Computed values

- Sr<sub>2</sub>Ag<sub>2</sub>ZrS<sub>5</sub> (C2/m): TASK mean electron effective mass 0.58 electron masses